Simulation summary

Q: What does GW (G0W0@PBE) give for Al2BN3 (P3m1) (external pressure of 12 GPa)?
A: The calculated direct gap Eg,dir is 5.596 eV.

Task: estimate the HSE06 result for germanium-I (external pressure of 1.5 GPa).
Answer: calculated direct gap Eg,dir 1.336 eV